compound & system & functional & remark & IR intensity per cell with the field normal to the surface [km/mol] \\
\hline
α-cristobalite SiO2(101) with 4.9 single silanols per nm² & band of the O-H stretch of weakly hydrogen-bonded OH bonded to Si (the lower in wavenumber of 2 such; one mode per cell) at the reacting site before the step O-H* + Si(nPr)Cl3 → O-SiCl3* + C3H8, 1.6 nm² cell & rev-vdW-DF2 & not checked against measurements & 17 \\